LDA gives W3GeSi5 in Cm (+1.5% uniaxial strain along [010]) an energy relative to the unstrained cell of 4.271 meV/atom and a uniaxial stress, positive in tension of 6.708 GPa.
MACE-MPA-0 (machine-learned potential) predicts that gamma-N₄Si₃ in Fd3̄m, cubic (biaxially strained by +1.5% in the (001) plane, cell otherwise fixed) has an energy relative to the unstrained cell of 9.204 meV/atom and a mean in-plane stress, positive in tension of 11.20 GPa.